Calculated properties

HSE06 gives Fe substitution at W paired with a neighbouring H adatom, free-standing 2D 2H-WSe$_{2}$ (remark: the same atoms are lower as another defect; such sites, shapes and spins missed their lab check) a Bader charge of the Fe atom (charge -2) of 1.05 e, a distance from the H atom to its nearest neighbour, Se (charge -2) of 1.49 Å, a height of the H atom above the sheet's outer atomic plane (charge -2) of 1.14 Å and a Bader charge of the H atom (charge -2) of -0.10 e.